Simulation summary

With LDA (VWN), we obtain for Ca2AgAl7 (No. 99) a DOS within ~0.2 eV of EF of 0.230 states/eV per atom.